Calculated properties

Cd$_2$ZnCuGe$_2$O$_8$ (Pm) by DFT (PBEsol) => density 6.815 g/cm³, mean distance to the nearest neighbour 1.979 Å, lattice constant a 5.597 Å, lattice constant b 2.936 Å, lattice constant c 9.298 Å, β of the conventional cell 90.21 °
Te$_2$Se (P1) by DFT (PBE) => density 5.850 g/cm³, mean distance to the nearest neighbour 2.679 Å, mean distance from Te to its 2 nearest neighbours 2.771 Å, mean distance from Se to its 2 nearest neighbours 2.679 Å
ordered Cd$_{0.2}$Mg$_{0.6}$Zn$_{0.2}$O (Cm) by DFT (PBE) => density 4.207 g/cm³, mean distance to the nearest neighbour 2.011 Å, lattice constant a 11.04 Å, lattice constant b 3.324 Å, lattice constant c 8.176 Å, β of the conventional cell 119.5 °
ordered CdTe$_{0.25}$Se$_{0.5}$S$_{0.25}$ (P$\bar{4}$2m) by DFT (r2SCAN) => density 5.400 g/cm³, mean distance to the nearest neighbour 2.630 Å, lattice constant a 6.176 Å, lattice constant c 6.186 Å, mean distance from Cd to its 4 nearest neighbours 2.678 Å
Li2MnFeV2O8 (C2/m) by DFT (PBEsol) (remark: doubtful) => density 3.927 g/cm³, lattice constant b 5.701 Å, lattice constant c 6.193 Å, mean distance from Fe to its 6 nearest neighbours 2.077 Å
Ni$_8$TiGeSi$_6$ (R3) by DFT (r2SCAN) => density 6.749 g/cm³, mean distance to the nearest neighbour 2.341 Å, lattice constant a 6.249 Å, lattice constant c 16.55 Å, mean distance from Ge to its 7 nearest neighbours 2.397 Å, mean distance from Ti to its 7 nearest neighbours 2.586 Å
Y$_4$Bi$_3$Sb (Pm$\bar{3}$m) by DFT (PBE) => density 7.335 g/cm³, mean distance to the nearest neighbour 3.150 Å, lattice constant a 6.300 Å, mean distance from Bi to its 6 nearest neighbours 3.150 Å, mean distance from Sb to its 6 nearest neighbours 3.150 Å
ordered GeSn$_{1.5}$Si$_{0.5}$N$_4$ (C2) by DFT (PBEsol) => density 5.996 g/cm³, mean distance to the nearest neighbour 1.846 Å, lattice constant a 9.939 Å, lattice constant b 7.075 Å, lattice constant c 6.945 Å, β of the conventional cell 133.3 °
CdZn$_5$Te$_2$SSe$_3$ (Cm) by DFT (LDA) => density 5.602 g/cm³, mean distance to the nearest neighbour 2.428 Å, lattice constant a 20.15 Å, lattice constant b 4.055 Å, lattice constant c 7.038 Å, β of the conventional cell 96.60 °
ordered In$_{0.5}$Ga$_{0.5}$ScO$_3$ (Cm) by DFT (PBEsol) => density 5.203 g/cm³, mean distance to the nearest neighbour 1.997 Å, lattice constant a 11.38 Å, lattice constant b 3.151 Å, lattice constant c 6.834 Å, β of the conventional cell 105.3 °
Zn6SeSTe4 (C222) by DFT (PBE) => density 5.232 g/cm³, mean distance to the nearest neighbour 2.547 Å, lattice constant a 5.999 Å, lattice constant b 17.88 Å, lattice constant c 6.000 Å, mean distance from S to its 4 nearest neighbours 2.429 Å
AlGaSbBi (I212121) by DFT (PBE) => density 5.591 g/cm³, mean distance to the nearest neighbour 2.724 Å, lattice constant a 6.335 Å, lattice constant b 6.335 Å, lattice constant c 12.65 Å, mean distance from Ga to its 4 nearest neighbours 2.744 Å
ordered Mg$_{0.25}$Zn$_{0.25}$Cd$_{0.5}$F$_2$ (Immm) by DFT (PBEsol) => density 4.862 g/cm³, mean distance to the nearest neighbour 2.040 Å, lattice constant a 6.549 Å, lattice constant b 6.962 Å, lattice constant c 6.990 Å, mean distance from Mg to its 6 nearest neighbours 2.018 Å
ordered Na$_{0.75}$Li$_{1.25}$Se (P$\bar{4}$3m) by DFT (PBE) => density 2.692 g/cm³, mean distance to the nearest neighbour 2.722 Å, lattice constant a 6.373 Å, mean distance from Li to its 4 nearest neighbours 2.737 Å, mean distance from Na to its 4 nearest neighbours 2.800 Å
Pb$_4$SnSeTe$_2$S$_2$ (Imm2) by DFT (PBE) => density 7.271 g/cm³, mean distance to the nearest neighbour 3.000 Å, lattice constant a 4.394 Å, lattice constant b 6.265 Å, lattice constant c 22.33 Å, mean distance from Te to its 6 nearest neighbours 3.197 Å
ordered Pt$_5$InAs$_{0.5}$P$_{0.5}$ (Pmmm) by DFT (PBEsol) => density 17.10 g/cm³, mean distance to the nearest neighbour 2.552 Å, lattice constant a 3.978 Å, lattice constant b 7.015 Å, lattice constant c 7.955 Å, mean distance from In to its 12 nearest neighbours 2.841 Å
SiGeN2O (P21) by DFT (LDA) => density 3.811 g/cm³, mean distance to the nearest neighbour 1.685 Å, lattice constant a 5.330 Å, lattice constant b 4.951 Å, lattice constant c 5.347 Å, β of the conventional cell 116.7 °
TiSi$_3$O$_8$ (Immm) by DFT (PBEsol) => density 4.234 g/cm³, mean distance to the nearest neighbour 1.789 Å, lattice constant a 5.523 Å, lattice constant b 6.025 Å, lattice constant c 6.132 Å, mean distance from Ti to its 6 nearest neighbours 1.915 Å
ordered Ba$_{0.5}$Ca$_{0.5}$Al$_2$Ga$_2$ (Cmmm) by DFT (PBE) => density 4.281 g/cm³, mean distance to the nearest neighbour 2.779 Å, lattice constant a 6.259 Å, lattice constant b 11.18 Å, lattice constant c 6.254 Å, mean distance from Al to its 4 nearest neighbours 2.673 Å
La$_5$YTa$_2$O$_{14}$ (C2/m) by DFT (r2SCAN) => density 7.041 g/cm³, mean distance to the nearest neighbour 2.151 Å, lattice constant a 7.517 Å, lattice constant b 11.15 Å, lattice constant c 7.704 Å, β of the conventional cell 90.15 °
Zr$_3$WCo$_2$Si$_3$ (Amm2) by DFT (PBE) => density 7.827 g/cm³, mean distance to the nearest neighbour 2.524 Å, lattice constant a 3.659 Å, lattice constant b 11.26 Å, lattice constant c 6.795 Å, mean distance from Co to its 12 nearest neighbours 2.779 Å
HfZr$_2$GeO$_8$ (P2/m) by DFT (PBEsol) => density 6.568 g/cm³, mean distance to the nearest neighbour 2.002 Å, lattice constant a 4.736 Å, lattice constant b 3.161 Å, lattice constant c 9.485 Å, β of the conventional cell 91.00 °
MgCd$_2$Zn$_3$O$_6$ (P31m) by DFT (PBE) => density 5.468 g/cm³, mean distance to the nearest neighbour 2.019 Å, lattice constant a 5.889 Å, lattice constant c 5.474 Å, mean distance from Cd to its 4 nearest neighbours 2.197 Å, mean distance from Mg to its 4 nearest neighbours 1.966 Å
Bi4SnGe3O14 (R-3m) by DFT (PBE) => density 8.233 g/cm³, mean distance to the nearest neighbour 2.042 Å, lattice constant a 7.358 Å, lattice constant c 18.02 Å, mean distance from Sn to its 6 nearest neighbours 2.094 Å, mean distance from Ge to its 6 nearest neighbours 1.964 Å